DFT results

Formula & Space group & Case & Method & Remark & Result \\
\hline
monoclinic ZrO2 & P21/c & interstitial As, in the lowest form on its migration path & r2SCAN & not checked against measurements & trace of the relaxation volume tensor for q = -1, E$_F$ at the VBM 11.4 Å^3; defect relaxation volume in charge state -1 at E$_F$ = E$_{CBM}$ 11.3 Å^3 \\
Heusler LiPd$_2$Ge & - & r2SCAN structure & HSE06 + Boltzmann transport with a constant mean free path & the same calculation in r2SCAN missed its lab check; the lattice has imaginary phonons at 295 K in one or more functionals & ordinary low-field Hall coefficient R$_H$ at 295 K (negative for electrons) 0.029 ×10⁻¹⁰ m³/C \\
the gas-phase dissociative electron attachment e⁻ + WF(OH) → W(OH)⁻ + F & - & - & CCSD(T)//ωB97X-D3(BJ) & not checked against measurements; a ground state's spin is unsure & 0 K thermochemical limit for the reaction 5.37 eV \\
Al$_7$BN$_8$ & Cm & vanadium replacing Al, an ordered alloy, on the 4b site with 4 N neighbours at a mean 1.90 Å & r2SCAN with HSE06 band edges & such peaks were too low in GaN; this method missed its lab check on levels & peak photon energy emitted if hole capture by the 0 charge state is radiative 1.79 eV \\
reaction CN* → C* + N* on Ru/Si-terminated CsCl-type RuSi(110) & - & - & rev-vdW-DF2 & - & length of the breaking C-N bond in the transition state 1.82 Å; magnitude of the imaginary frequency at the transition state in the rigid-slab approximation 386 cm-1; net adsorbate charge at the transition state from Bader analysis -2.55 e; ZPE difference between transition state and initial state -0.04 eV \\
(30$\bar{3}$1) twin grain boundary in WC-structured TaN & - & - & r2SCAN + Landauer transport & this method missed its lab check on pure metals' clean boundaries; sensitive to the cell, as the crystal has few channels & area-normalized resistance 75.9 fΩ m²; mean probability of electron backscattering at the interface 72.1 %; Landauer–Büttiker conductance per unit area 0.009498 ×10¹⁵ S/m² \\
InGaZnO$_4$ in a low-density amorphous state at 4.75 g/cm³ & - & O atom (bonded to 3 In and 1 Zn; 3.91 Å from the defect) at interstitial H (charge -1; as H on metal; nearest metals Ga at 1.6 Å, In at 2.6 Å, Zn at 2.7 Å, In at 3.4 Å and Ga at 3.6 Å) & LAK on r2SCAN geometries & such values missed their lab check; a learned potential made the glass; usually not the lowest form at this charge & ¹⁷O quadrupolar coupling constant C_Q 1.45 MHz \\
Ga-site Al with added F close to the a-Al$_2$O$_3$/a-InGaZnO$_4$ interface & - & 2.2 Å into the amorphous InGaZnO4 from interface 1 & HSE06 & one site in one model; an unsure charge correction; this method missed its lab check & Fermi level above the amorphous InGaZnO$_4$ VBM at which charge states +1 and -1 have equal formation energy 1.08 eV \\
gas-phase dissociative electron attachment e⁻ + Ge(OMe)2 → Ge(OMe) + OCH3⁻ & - & - & PBE0-D3(BJ)//ωB97X-D3(BJ) & not checked against measurements & 0 K thermochemical limit for the reaction 2.39 eV \\
HF-mediated Si–O bond scission in aqueous Si(OH)$_3$-OGa(OH)$_2$(H$_2$O) (a molecular model of gallium silicate) & - & 3 further explicit waters, etchant at 1 mol/L, associative path & ωB97M-V/C-PCM//B3LYP-D4 & this method missed its lab check; includes the metal's uptake of water; the metal may hold too few waters; forms with a further bridge, which can be much lower, were left out & G(reactant complex) − G(separated reactants) at 25 °C -1.5 kJ mol⁻¹; activation free energy from the separated reactants to the first transition state (Si–F bond formation) at 25 °C 25.7 kJ mol⁻¹; Gibbs free energy at 25 °C of adduct intermediate Int1 referenced to the infinitely separated reactants 22.6 kJ mol⁻¹; ΔG(separated reactants → TS2) at 25 °C with 2 H transfers in TS2 44.2 kJ mol⁻¹; ΔG(IM2) relative to isolated reactants (adduct, T = 25 °C) -4.5 kJ mol⁻¹; free energy at 25 °C of the third activated complex (cleavage of the Si-O bond) with the separated reactants taken as zero 9.7 kJ mol⁻¹ \\
interstitial Ni inside the layer of free-standing monolayer GaSe & - & - & r2SCAN+rVV10 & such values missed their lab check & double acceptor level (1−/2−) above E$_v$ 3.21 eV; double acceptor level (1−/2−) below E$_c$ -0.62 eV; defect level ε(-1/-2) with respect to the vacuum level -2.87 eV \\
oxygen vacancy (V_O) in amorphous indium zinc oxide with In:Zn = 1:3 & - & mean over sites & DD-PBE0 & a learned potential made the glass; not checked against measurements; only 14 of 28 sites gave a value; in r2SCAN it would probably ionise first at most sites; a larger cell would probably lower r2SCAN's barrier at most sites & minimum single-hop barrier for vacancy migration, q = 0 1.49 eV \\
a-In–Ga–Zn–O with cation ratio In:Ga:Zn = 2:3:1 & - & interstitial H (charge 0; as H on metal; nearest metals Zn at 1.9 Å, Zn at 1.9 Å, In at 2.8 Å, In at 3.0 Å and Ga at 3.2 Å) & r2SCAN & not checked against measurements; a learned potential made the glass; this form is never the stable one in HSE06 & overall ESR hyperfine broadening from In, Ga and H nuclei (standard deviation σ) 14.8 mT; RMS field spread σ$_B$ of the whole In, Ga and H EPR hyperfine pattern about its center of gravity (largest single-nucleus contribution excluded) 6.5 mT; participation ratio P of the spin distribution (~170-atom cell, whole cell = 1) 0.055 \\
RuCl2(CO)(g) dissociating to RuCl2(g) and CO(g) & - & - & CCSD(T)//ωB97X-D3(BJ) & not checked against measurements & energy required to break the bond at T = 0 K 1.20 eV \\
SiO2 on Si(001) (model 3) & - & Si dangling bond (backed by three Si, a model of the Pb1 centre) near the interface, 1.0 Å into the Si from interface 1, total charge +1, reaction: Si-H → bare Si + H in a nearby bond & HSE06 & one path at one site in one model; this method missed its lab check & energy of the transition state relative to the neutral passivated site alone and a hole at the valence edge of Si 2.20 eV; energy of the final state relative to the neutral passivated site alone and a hole at the valence edge of Si 1.68 eV \\
CuAl & C2/m & W$_\text{Al}$, the 4i Al site whose nearest neighbor is Cu at 2.43 Å, cell with β = 125° & RPBE + defect scattering theory & not checked against measurements & Tr(Δρ$_0$)/(3c) (c → 0) 40.5 μΩ cm per at.% \\
polar orthorhombic (Pca21) HfO2 with Mg on 3.12% of the cation sites and compensating vacancies on 1.56% of the O sites & - & (111) film at 0% biaxial strain, one quasi-random Hf31MgO63 cell & r2SCAN+rVV10 & - & effective coordination of Mg atoms 5.6; mean Mg bond length 2.105 Å; effective coordination of Hf atoms 6.7; mean Hf bond length 2.128 Å; effective coordination of O atoms 3.4; mean O bond length 2.127 Å \\
anatase TiO$_2$ co-doped with 1 Er on Ti and 1 F on O sites per 8 formula units & - & lowest arrangement found, stress-free, space group Cmm2, the ideal anatase cell's axes a ≤ b, single domain at 0 K and fixed strain & r2SCAN+rVV10 with PBEsol's Born charges and ε∞ & this method missed its lab check; functionals disagree on whether it's polar; the cell is polar, so this may be a frozen ferroelectric's response & relative permittivity ε$_r$ in the b direction from the D–E chord between ±1 MV/cm 114; b-axis polarization induced by an electric field of 1 MV/cm 9.97 μC/cm2; stored energy density ∫E dP from 0 to 1 MV/cm along b 4.04 J/cm³ \\
N dangling bond (backed by three Ga) with added H near the interface of Al2O3 on GaN(0001) & - & 1.3 Å into the GaN from interface 2, the N face, (000-1), of GaN against Al2O3 & HISS & one site in one model; shallow levels aren't counted; a lower structure may be missing & lowest-energy charge state over the entire GaN bandgap 0.00 e \\
reactant complex of the gas-phase reaction CoCp(CO) + SiF(OH)(OSiH3)2 → CoH(OSiF(OSiH3)2)Cp(CO) & - & triplet; second reactant: a molecular model of a silanol beside a fluoride; surface modeled: silica & ωB97X-D3(BJ) & - & entropy change from the isolated reactants at 298 K and 1 bar -205.2 J/(mol K); bond length d_Co–Si of the additional bond between the two reacting species 2.94 Å; Mayer bond order (MBO) of the additional Co–Si bond linking the reactants 0.17; bond length d_Co–H of the additional bond between the two reacting species 1.90 Å; Mayer bond order (MBO) of the additional Co–H bond linking the reactants 0.17; net Hirshfeld charge on the first reactant moiety -0.12 e \\
clean RuAl(110) & - & surface Ru atom (bonded to 6 Al and 4 Ru, and to 2 C of the adsorbate; 0.2 Å above the adsorbate-free surface's top heavy atom) beside intact adsorbed Mo(CO)6, coverage 1.00 per nm² & PBEsol ΔSCF on r2SCAN+rVV10 geometries & its lab check passed, but had no case like this; at best metastable, as a reacted form is lower & Ru 3d5/2 relative binding energy (substrate line set to zero) 0.49 eV \\
a single N adatom on bare GaN(10-10) & - & - & r2SCAN+rVV10 & - & shortest adatom–Ga bond length at the saddle point of the hop with the lowest activation energy 1.91 Å; height above the topmost atom of the clean surface at the saddle point of the lowest-barrier hop 1.82 Å; Bader charge at the saddle point of the lowest-barrier hop -0.52 e; Hirshfeld spin moment (absolute value) of the diffusing adatom at the top of the lowest hopping barrier 1.66 Bohr magnetons \\
Ta(NtBu)(NEt2)3 adsorbed on β-Si3N4(0001) with 6.0 OH and 6.0 NH per nm² & - & coverage 0.67 per nm², intact & HSE06-D3//r2SCAN+rVV10 & not checked against measurements; the surface is metastable, as it has a lower form; at best metastable, as a reacted form is lower in r2SCAN+rVV10 & binding energy to the surface (negative if bound) -1.27 eV \\
Ru & P63/mmc & C trapped at a vacancy, C next to 5 Ru, including the vacancy's formation, C taken from diamond & RPBE on rescaled r2SCAN geometries & not checked against measurements & solution energy E$_{sol}$ excluding zero-point energy 3.25 eV \\
an extra La atom in hydrogenated amorphous silicon carbide (SiC:H) with 42% H & - & Fermi level at mid-gap & r2SCAN+rVV10 on r2SCAN geometries & not checked against measurements; the glass is a bond-switching model & energetically favoured charge state 1 e \\
quartz (SiO$_2$) & P3$_2$21 & nearest-neighbor O$_\text{i}$–O$_\text{i}$ pair, charge -1, spin 1/2, about C1 symmetry, nucleus: O with 2 Si at 1.61 to 1.64 Å, 2.42 Å from the atom with the most spin & HSE06 & - & ¹⁷O A-tensor eigenvalue of smallest magnitude 2.70 MHz; principal component of A(¹⁷O) with the second-largest magnitude 2.81 MHz; largest-magnitude principal value of the ¹⁷O hyperfine tensor -9.55 MHz; core spin-polarisation contribution to A$_{iso}$(¹⁷O) 2.91 MHz \\
SnS-structured monolayer GeSe & - & at +4% biaxial strain, uniform polarization reversal at fixed lattice, at the transition state & r2SCAN+rVV10 & not checked against measurements & shortest Ge–Se bond length for 5-coordinate Ge 2.46 Å; maximum Ge-Se distance for Ge with 5 neighbors 3.60 Å \\
free-standing Hf$_{0.5}$Zr$_{0.5}$O$_2$ slab (parent phase: tetragonal P42/nmc, orientation: (001), cation layers: 6) & - & indexed on a 3.6 × 3.6 × 5.2 Å cell, Hf and Zr in alternate planes, with 2 × (O replaced by NH) on each face per 26 Å² cell & r2SCAN+rVV10 & not checked against measurements; it may have no barrier to the lower form; sensitive to the arrangement of H; only metastable; the k-mesh can miss a band edge & E$_{vac}$ − E$_{CBM}$(bulk) averaged over both faces 1.59 eV \\
gas-phase reaction Nb(CH3)3Cl2 → Nb(CH2)(CH3)Cl2 + CH4 & - & - & rev-vdW-DF2//PBE0-D3(BJ) & not checked against measurements & enthalpy of reaction at 298 K 31.9 kJ mol⁻¹ \\
a-In–Ga–Zn–O with cation ratio In:Ga:Zn = 1:1:4 & - & Zn atom (bonded to 5 O; 3.75 Å from the defect) at interstitial H (charge -1; as a hydroxyl; nearest metals Zn at 2.4 Å, Zn at 2.5 Å, Ga at 2.5 Å, Ga at 2.8 Å and In at 3.2 Å) & r2SCAN & such values missed their lab check; a learned potential made the glass; it may ionize in a larger cell; metals trap two of the electrons, and in HSE06 such forms are almost never as stable as charge +1; includes a lasting rearrangement of the glass; the sign means little, as η is near 1 & ⁶⁷Zn quadrupolar coupling constant C_Q -23.1 MHz; η$_Q$ 0.99 \\
SiO$_2$ on the (0001) and (000-1) surfaces of 4H-SiC & - & C atom (bonded to 4 Si at 1.85 to 1.90 Å; 3.4 Å from the defect's centre; 0.7 Å into the 4H-SiC from the interface at the C face (000-1) of 4H-SiC) at interstitial H (charge -1; 1.7 Å into the amorphous SiO2 from the interface at the C face (000-1) of 4H-SiC) in a stack & r2SCAN ΔSCF on HSE06 geometries & atoms' shifts narrowly missed their lab check; one small model of the interface; atoms move off their sites & C 1s core-level shift (CLS) referenced to the average binding energy inside the 4H-SiC with the defect absent -0.47 eV \\
ZrN & Fm$\bar{3}$m & freestanding 0.65-nm-thick (110)-oriented thin film, 4 atomic layers, 300 K, current along [1-10] & r2SCAN & not checked against measurements; magnetic here, unlike the bulk, perhaps spuriously; functionals differ widely on its moments & width-normalized ballistic conductance at ΔE$_F$ = -0.2 eV 4.46 G₀/nm; width-normalized ballistic conductance at ΔE$_F$ = -0.1 eV 5.64 G₀/nm; width-normalized ballistic conductance at ΔE$_F$ = +0.1 eV 7.06 G₀/nm; width-normalized ballistic conductance at ΔE$_F$ = +0.2 eV 7.70 G₀/nm \\